Simulation summary

Y3ThCoC3 in Imm2
functional: PBEsol, Reuss's bound at 300 K
B_R (300 K, PBEsol): 114 GPa